Calculations on the fourth transition state in the aqueous oxidation of the Zn-S bond of Zn(OH)(H2O)2-SH (a cluster model of ZnS) by Br2 (3 further explicit waters, etchant at 1 mol/L, multistep oxidation; at this point: Zn-S breaks) with B3LYP-D4/C-PCM yield a Zn-S distance (bond to the leaving group) of 3.023 Å and a magnitude of the imaginary frequency of 80 cm-1.